First-principles data

Compound, Theory, Remark, Energy of reaction with all species adsorbed separately [eV]
the reaction CH3N(CH3)CH2C(CH3)O* → CH3CCH2N(CH3)CH3* + O* on Al/Ni-terminated NiAl(110), r2SCAN+rVV10//rev-vdW-DF2, not checked against measurements, -0.22
SiH3SiHSiH3* → SiH3SiH* + SiH3* on Si-terminated NbSi2(10-12), optB88-vdW//rev-vdW-DF2, not checked against measurements, -0.57